First-principles data

## gas-phase ion-pair formation e⁻ + MoCl2(PMe3) → MoCl(PMe3)⁺ + Cl⁻ + e⁻
r2SCAN-D4//ωB97X-D3(BJ) results
remark: not checked against measurements
0 K thermochemical threshold energy: 6.92 eV

## a 5-layer stack of BN in Ab Bc Ca Ab Bc stacking, sites lettered from the bottom, anions in capitals
LDA results
remark: not checked against measurements
difference in mean electrostatic potential at the atomic sites (layer 2 minus layer 1, counted from the bottom): 163.4 mV
difference in mean electrostatic potential at the atomic sites (layer 3 minus layer 2, counted from the bottom): 147.8 mV
difference in mean electrostatic potential at the atomic sites (layer 4 minus layer 3, counted from the bottom): 147.8 mV
difference in mean electrostatic potential at the atomic sites (layer 5 minus layer 4, counted from the bottom): 131.3 mV

## a-InGaZnO (In:Ga:Zn = 2:1:2), Zn atom (bonded to 4 O at 1.91 to 1.99 Å), pristine structure from quench run 1
HSE06 on r2SCAN geometries results
remark: such values missed their lab check; a learned potential made the glass
⁶⁷Zn NQCC (C_Q): -10.5 MHz

## orthorhombic HfZrO₄ (HZO) in Cmmm, orthorhombic, Al_{Hf} center
DD-RSH-CAM results
remark: this method missed its lab check
E(+3/+2) - E_VBM: 1.15 eV
E_CBM - E(+3/+2): 5.30 eV
E(0/-1) - E_VBM: 1.63 eV
E_CBM - E(0/-1): 4.82 eV

## a-InGaZnO (In:Ga:Zn = 5:1:6), In atom (bonded to 6 O; 3.92 Å from the defect) at interstitial H (charge +1; as a hydroxyl; nearest metals Zn at 2.4 Å, Zn at 2.5 Å, In at 2.5 Å, Zn at 2.5 Å and Ga at 2.6 Å)
LAK on r2SCAN geometries results
remark: such values missed their lab check, which had only other elements; a learned potential made the glass
QCC C_Q for In-115: 108 MHz

## CaCu5-type LaCu₅, orientation-averaged, single crystal, diffuse surface scattering (p = 0)
r2SCAN + spin-orbit coupling + a Boltzmann size-effect model results
remark: not checked against measurements; its bulk resistivity comes from a calculation that missed its lab check; the phonons aren't converged
295 K resistivity of a square nanowire, 5 nm × 5 nm cross-section: 53.3 uOhm cm
295 K resistivity of a square nanowire, 10 nm × 10 nm cross-section: 40.6 uOhm cm
295 K resistivity of a square nanowire, 20 nm × 20 nm cross-section: 34.3 uOhm cm
295 K resistivity of a square nanowire, 50 nm × 50 nm cross-section: 30.7 uOhm cm

## reaction step from Al(CH₃)₃Br* and MoO₂Br* to Al(CH₃)₂Br* and MoO₂(CH₃)Br* on the Mo(111) facet
r2SCAN+rVV10//rev-vdW-DF2 results
remark: this method puts whole depositions too far uphill
ΔE_r (each adsorbed species calculated separately): -1.63 eV

## OH-terminated α-cristobalite SiO₂(101) bearing 4.9 single Si–OH groups per square nanometer, surface O atom (bonded to Si, and to Hf of the adsorbate; 0.3 Å below the adsorbate-free surface's top heavy atom) beside the adsorbed product of the step O-Hf(OMe)3* + H2S → O-Hf(OMe)2(SH)* + MeOH (earlier: Hf(OMe)4 monomer binds at O-H and loses OMe as MeOH), areal coverage of 0.61 per square nanometer
r2SCAN on r2SCAN+rVV10 geometries results
remark: the product may have lower forms
ground-state partial charge on O from Bader analysis: -1.46 e
atoms-in-molecules (AIM) charge on O with the core vacancy present and its charge counted: -0.83 e

## O3 adsorbed on amorphous HfO2 with 6.7 F per nm², coverage 0.84 per nm², intact
HSE06-D3//r2SCAN+rVV10 results
remark: not checked against measurements; the gap nearly closes, so it's sensitive to the cell and method; one small patch, and a learned potential made the glass; the surface is metastable, as it has a lower form
binding energy to the surface (negative if bound): -0.37 eV

## the gas-phase reaction Sb(iPr)3 → Sb(iPr)2 + iPr
a collision-limit estimate on CCSD(T)//PBE0-D3(BJ) results
remark: not checked against measurements
maximum possible log10 k∞ at 200 °C, k∞ in s⁻¹: -4.4
maximum possible log10 k∞ at 300 °C, k∞ in s⁻¹: -0.1
maximum possible log10 k∞ at 400 °C, k∞ in s⁻¹: 2.9

## gas-phase dissociation NHSiMe3 → (CH3)3SiN + H, parent molecule: trimethylsilylaminyl radical
B2GP-PLYP-D3(BJ)//ωB97X-D3(BJ) results
remark: not checked against measurements
BDE(0 K): 4.02 eV

## formation of the Sr(OH)⁺/OH⁻ ion pair in electron collisions with free Sr(OH)₂ molecules
CCSD(T)//ωB97X-D3(BJ) results
remark: not checked against measurements
0 K thermochemical threshold energy: 7.80 eV

## a-InGaZnO (In:Ga:Zn = 5:1:3), O atom (bonded to 1 In and 3 Zn at 1.84 to 2.21 Å), pristine structure from quench run 1
r2SCAN with semicore states results
remark: such values missed their lab check; a learned potential made the glass
¹⁷O NMR quadrupolar coupling parameter C_Q: -2.43 MHz

## InGaZnO₄ (amorphous, quench rate = 3 K/ps), Ga atom (neighbours O at 1.86, 1.86, 2.10 and 2.12 Å; H at 1.61 Å; nearest metal Zn at 3.09 Å; 1.5 Å from the defect) at an O vacancy holding one H (charge +1; as H on metal; the missing O was bonded to 1 In and 2 Ga; nearest metals Ga at 1.5 Å, Ga at 2.0 Å, In at 2.5 Å, In at 3.2 Å and Ga at 3.6 Å)
r2SCAN results
remark: not checked against measurements; a learned potential made the glass; includes a lasting rearrangement of the glass; without the cell's charged background, about 0.2 eV higher per unit of positive charge; with the core hole its sign may differ
initial-state chemical shift of the Ga 1s binding energy from its mean in the defect-free film: 0.65 eV
initial-state contribution to the Ga 1s binding energy shift, referenced to the same atom with no defect present: 0.24 eV

## a-InGaZnO (In:Ga:Zn = 2:1:1), Zn atom (bonded to 4 O; 3.89 Å from the defect) at an O vacancy (charge 0; the missing O was bonded to 2 In and 1 Ga; nearest metals Ga at 1.6 Å, In at 1.9 Å, In at 2.6 Å, Zn at 2.7 Å and Zn at 2.9 Å)
r2SCAN results
remark: not checked against measurements; a learned potential made the glass; with the core hole its sign may differ
initial-state chemical shift of the Zn 1s binding energy from its mean in the defect-free film: 0.02 eV
initial-state contribution to the Zn 1s binding energy shift, referenced to the same atom with no defect present: 0.03 eV

## gas-phase ion-pair formation e⁻ + Zn(MeCp) → Zn⁺ + MeCp⁻ + e⁻
B2GP-PLYP-D3(BJ)//ωB97X-D3(BJ) results
remark: not checked against measurements
0 K thermochemical threshold energy: 8.25 eV

## gaseous WSCl2, name: dichlorosulfidotungsten
ωB97M-V without VV10//ωB97X-D3(BJ) results
remark: not checked against measurements; a ground state's spin is unsure
static electronic polarizability (α_xx + α_yy + α_zz)/3: 13.6 Å3

## β-Si3N4 in P63/m, vacancy of Si, charge 0, spin 1, about Cs symmetry, nucleus: Si with 4 N at 1.70 to 1.74 Å, 1.7 Å from the atom with the most spin, mean of 2 alike
r2SCAN on HSE06 geometries results
Voronoi spin population of the atom: 0.002 electrons

## Si-N cleavage reaction in silicon nitride wet etching by aqueous OH⁻ (model cluster Si(NHSiH₃)(NH₂)₂-NHSiH₃), associative pathway, 3 additional explicit waters, etchant concentration 1 mol/L
PBE0-D3(BJ)/SMD//B3LYP-D4 results
remark: this method missed its lab check; the change with temperature is unreliable; ωB97M-V's Si-N barriers are far below those from measured etch rates
log10 of the Eyring rate constant per bond (s⁻¹) at 80 °C and 1 M etchant: 2.1

## the reactant complex of the gas-phase reaction SiCl(CH3)3 + HOSiH2OSiH2OH → Si(CH3)3(OSiH2OSiH2OH) + HCl, singlet; second reactant: a molecular model of a pair of neighbouring silanols; surface modeled: silica
PBE0-D3(BJ)//ωB97X-D3(BJ) results
remark: not checked against measurements
relative enthalpy ΔH at 298 K (isolated reactants taken as zero): -31.0 kJ/mol

## attack of F⁻ in water that cleaves the Si–N bond at the Si(NH₂)-NH corner of a Si₄(NH)₆ cage (a model of silicon nitride with the other corners H-capped), associative pathway, 3 additional explicit waters, etchant concentration 1 mol/L
PBE0-D3(BJ)/SMD//B3LYP-D4 results
remark: this method missed its lab check; the change with temperature is unreliable; ωB97M-V's Si-N barriers are far below those from measured etch rates
log10 of the Eyring rate constant per bond (s⁻¹) at 80 °C and 1 M etchant: 2.9

## glassy Ga₂O₃, O atom (bonded to 4 Ga at 1.93 to 2.06 Å), pristine structure from quench run 4
r2SCAN with semicore states results
remark: such values missed their lab check; a learned potential made the glass; the sign means little, as η is near 1
¹⁷O NMR quadrupolar coupling parameter C_Q: -1.85 MHz

## product complex for the gas-phase ligand-exchange reaction AlH(CH₃)₂ + Al(C₂H₅)₃ → Al(C₂H₅)(CH₃)₂ + AlH(C₂H₅)₂, spin singlet
ωB97X-D3(BJ) results
d(Al–H) for the bond broken by the reaction: 1.74 Å
Mayer bond order of the Al–H bond broken in the reaction: 0.45
d(Al–C) for the bond broken by the reaction: 3.74 Å
Mayer bond order of the Al–C bond broken in the reaction: 0.00
Al–C distance (bond formed in the reaction): 1.97 Å
Mayer bond order of the Al–C bond formed in the reaction: 1.06

## HF adsorption on the bare tetragonal-phase SrTiO₃(001) slab, TiO₂ termination, molecularly adsorbed at 0.83 per nm²
HSE06-D3//r2SCAN+rVV10 results
remark: not checked against measurements; the real surface's reconstruction is left out; at best metastable, as a reacted form is lower in r2SCAN+rVV10
binding energy to the surface (negative if bound): -0.53 eV

## alpha-aluminium oxide, Mg_{Al} center, global-minimum configuration found for each charge state
r2SCAN results
remark: not checked against measurements
lowest principal value of the force dipole tensor at defect charge q = -1, Fermi level at the top of the valence band (positive when it dilates the crystal): 1.0 eV
middle principal elastic dipole moment at charge -1, Fermi level at VBM (sign convention: positive expands the crystal): 10.5 eV
largest principal elastic dipole component, q = -1, Fermi level referenced to and set at the VBM (positive sign for lattice dilation): 10.5 eV

## bare Ru(0001) surface, reaction HfCp(NMe2)3 → Hf(C5H5)(NMe2)2* + NMe2* (HfCp(NMe2)3 = (cyclopentadienyl)tris(dimethylamido)hafnium) at a full inhibitor layer of methanethiol (bound by MeSH → CH3S* + ½ H2; 6.3 per nm²), less one molecule per cell,, lateral cell area 1.57 nm², under 10 Pa of gas
transition-state theory on rev-vdW-DF2//r2SCAN+rVV10 results
remark: not checked against measurements; the inhibitors move aside, over an unknown barrier; with estimated vibrations
log10(k/s⁻¹) from the adsorbed state at 250 °C: -12.3

## diamond (carbon), Pd_{C} center, charge state +1, 1 unpaired electron, free-carrier scattering neglected, defect concentration 1 × 10²⁰ cm⁻³, T = 300 K, RTA
HSE06 (partly with r2SCAN force constants) + T-matrix and Boltzmann transport results
remark: the same calculation in r2SCAN missed its lab check on dopants that give free carriers; leaves out scattering by the defect's spin or reorientation; rough, as its spin state depends on the k-points
frequency up to which the spectral thermal conductivity integrates to 50% of κ_lat: 13 THz
phonon mean free path Λ corresponding to a normalized cumulative thermal conductivity of 50%: 120 nm

## process MoO(NH₂)(OH)(a) → MoO(H₂O)(NH)(a) on a β-Mo₂N(001) slab terminated by Mo/N
optB88-vdW//rev-vdW-DF2 results
remark: the same calculation in rev-vdW-DF2 missed its lab check
E_a from the adsorbed reactant: 1.36 eV

## bare monoclinic WO3(001), ordered monolayer of the phosphonic acid C12H24F3O3P (R-PO(OH)2 → RPO3H* + H*, R = 12,12,12-trifluorododecyl, H* on a surface anion), 1.84 molecules per nm², 1 per cell
rev-vdW-DF2 results
remark: this kind of calculation missed its lab check; such changes were mostly too negative; protons moved, so the layer isn't quite the equation's product
work function shift ΔΦ on coating (vacuum-level step, excluding band bending): -0.96 eV

## the aqueous reaction H3PO4 + H4O7Si4 (SMILES O[Si]12O[SiH]3O[SiH](O[SiH](O3)O1)O2) → H2O + H5O10PSi4 (SMILES O=P(O)(O)O[Si]12O[SiH]3O[SiH](O[SiH](O3)O1)O2), undissociated molecules at 1 mol/L in pure water, no explicit solvent
DLPNO-CCSD(T)/CBS//B3LYP-D4 plus ωB97M-V/SMD solvation results
remark: checked against only a few measurements
free-energy change ΔG from reactants to products at 25 °C: 16.4 kJ/mol

## the gas-phase reaction WOCl4(OMe2) → WOCl4 + Me2O
a collision-limit estimate on PBE0-D3(BJ) results
remark: not checked against measurements; at the collision or kT/h limit
maximum possible log10 k∞ at 400 °C, k∞ in s⁻¹: 13.1

## cubic Li₂AgPb in F4̄3m, cubic, r2SCAN lattice parameters and atomic positions
HSE06 results
average Fermi velocity: 11.7 ×10⁵ m/s